Computed values

Within WC, orthorhombic Sc6PtCu5(010) [Cmmm, orthorhombic] (film thickness 13.6 Å) (remark: doubtful: it includes the strain energy of another functional's geometry) is found to have a surface energy of 1.64 J/m2.
Within SevenNet-0 (machine-learned potential), hexagonal Pd3Ni3Ge2Si [P-62m, hexagonal] (remark: doubtful: it relaxed to a cell whose proportions differ from the given one's by over 8%) is found to have a volume of 13.4 Å³/atom.
Within WC, tetragonal Na5HCl4 [I4/mmm, tetragonal] is found to have an elastic constant C13 of 9.72 GPa, an elastic constant C33 of 51.56 GPa, an elastic constant C44 of 11.81 GPa, a Poisson's ratio (Hill average) of 0.242, a longitudinal speed of sound in a polycrystal of 4.680 km/s and a transverse speed of sound in a polycrystal of 2.731 km/s.
monoclinic Sr3CaAu2O4Cl2 [Pm, monoclinic] was studied in SevenNet-l3i5 (machine-learned potential), where its volume equals 21.9 Å³/atom.
Within LDA, orthorhombic Sc2S2Te(010) [Immm, orthorhombic] (film thickness 5.1 Å) is found to have an ionization energy of 5.86 eV.
orthorhombic Ba2AuSe(001) [Pmmn, orthorhombic] (film thickness 9.4 Å) was studied in LDA, where its work function equals 1.69 eV.
orthorhombic KP(100) [P212121, orthorhombic] (film thickness 9.0 Å) was studied in HISS, where its calculated band gap equals 0.38 eV.
Sn_Ga (16-fold site) in monoclinic Y7Ga3N2 [P2/m, monoclinic] (on 1 of 6 sublattice sites) was studied in r²SCAN, where its lattice constant a equals 4.764 Å, its lattice constant b equals 4.632 Å, its lattice constant c equals 12.24 Å, its mean distance from the doped site to its 16 nearest neighbours equals 3.558 Å and its change in volume per atom equals 0.914 %.
Within PBEsol, PdNi4Cu4 [I4/mmm] is found to have a lowest optical phonon at the zone centre (negative if imaginary) of 141.1 cm⁻¹.
Within WC, As_i^{0} in orthorhombic Ga6P2As3Sb [Pmm2, orthorhombic] (24-atom cell, chemical potentials of the pure elements) (remark: doubtful: it includes the strain energy of another functional's geometry) is found to have a defect formation energy of 2.77 eV.
Within LDA, tetragonal HgSb2(110) [I41/amd, tetragonal] (film thickness 10.3 Å) (remark: doubtful) is found to have a density of states within about 0.2 eV of the Fermi level of 0.444 states/eV per atom.
Within r²SCAN+SOC, the (11-20) surface of Sc3HfSn2C2 [P3m1] (8.3 Å film) is found to have a work function of 3.33 eV.
rhombohedral Ba2SrSi3O9 [R-3m, rhombohedral] was studied in HSE06, where its energy of formation equals -2.89 eV/atom.
Within WC, La4CoTe2 [I4/mmm] (remark: doubtful: it includes the strain energy of another functional's geometry) is found to have an energy of formation of -0.85 eV/atom.
Within r²SCAN, Ge_Al in tetragonal AgCuAl2S4 [I-42m, tetragonal] (on 1 of 8 sublattice sites) is found to have a substitution energy of 3.09 eV.
scheelite GdVO4 was studied in r²SCAN, where its net moment equals 1.17 μB/atom.
Ag_Pd (next to 2 Ga, 8 Pd and 2 Zr) in tetragonal ZrPd6Ga [P4/mmm, tetragonal] (on 1 of 24 sublattice sites) was studied in r²SCAN, where its lattice constant a equals 3.966 Å, its lattice constant c equals 7.840 Å, its mean distance from the doped site to its 12 nearest neighbours equals 2.823 Å and its change in volume per atom equals 0.464 %.
Within rev-vdW-DF2, monoclinic Ti4Mo(010) [P21/m, monoclinic] (film thickness 8.7 Å) is found to have a work function of 4.16 eV.
Within HSE06, Rh_Si^{0} in tetragonal ScRh2Si [I4/mmm, tetragonal] (32-atom host supercell) is found to have a density of states within about 0.4 eV of the Fermi level of 0.211 states/eV per atom.
monoclinic AlIn3N3As [Pm, monoclinic] was studied in rev-vdW-DF2, where its density of states within about 0.4 eV of the Fermi level equals 0.108 states/eV per atom.
rhombohedral ordered Ta1.5Nb1.5Pt [R32, rhombohedral] was studied in r²SCAN+SOC (remark: doubtful: it includes the strain energy of another functional's geometry), where its energy of formation equals -0.47 eV/atom.
A (101) film of Ru2PtAl3 (~11 Å slab cut parallel to the {310} planes of the cubic parent structure) was studied in r²SCAN, where its density of states within about 0.2 eV of the Fermi level equals 0.457 states/eV per atom.
Al_Hg (site 3 of 4) in triclinic Mg2Hg4Se3Te3 [P1, triclinic] (on 1 of 12 sublattice sites) was studied in PBEsol, where its substitution energy equals -0.54 eV.
As_Ge (next to 4 Pt) in orthorhombic Ti4Pt3NiGe4 [Amm2, orthorhombic] (on 1 of 8 sublattice sites) was studied in r²SCAN, where its lattice constant a equals 4.143 Å, its lattice constant b equals 8.302 Å, its lattice constant c equals 11.80 Å, its mean distance from the doped site to its 4 nearest neighbours equals 2.556 Å and its change in volume per atom equals 0.178 %.
Al_Sc^{0} (site 2 of 2) in monoclinic ScAl2N3 [Cm, monoclinic] (36-atom cell, chemical potentials of the pure elements) was studied in r²SCAN, where its defect formation energy equals 0.10 eV.
Within HSE06, As_Si in tetragonal LaCu2GeSi [I4mm, tetragonal] (on 1 of 5 sublattice sites) is found to have a substitution energy of -0.60 eV.
V_Nb^{0} (site 1 of 2) in trigonal Ta2Nb4C3N3 [P-3m1, trigonal] (48-atom cell, chemical potentials of the pure elements) was studied in HSE06 (remark: doubtful: it includes the strain energy of another functional's geometry), where its defect formation energy equals 3.11 eV.
O substituting for P (site 3 of 3) in In2NP [Cm] (1 in 9) was studied in r²SCAN-L, where its calculated gap between filled and empty levels equals 0.000 eV.
La_Ca (next to 8 Ge and 4 Pt) in hexagonal Ca2PtGe3 [P6/mmm, hexagonal] (on 1 of 8 sublattice sites) was studied in r²SCAN, where its substitution energy equals -0.64 eV.
Within PBEsol, Fe_Rh^{0} in cubic Fe4RhPt [F-43m, cubic] (24-atom host supercell) is found to have a density of states within about 0.4 eV of the Fermi level of 1.111 states/eV per atom, a spin polarisation near the Fermi level of 18.50 %, a net spin moment of the cell of 39.77 μB and a largest spin moment on one atom of 2.881 μB.
Within r²SCAN, chalcopyrite MgSiAs2 [I-42d, tetragonal] is found to have a bulk modulus of 66 GPa.
Within rev-vdW-DF2, W_Ta (14-fold site) in tetragonal Ta2Se [P4/nmm, tetragonal] (on 1 of 16 sublattice sites) is found to have a density of states within about 0.4 eV of the Fermi level of 0.612 states/eV per atom.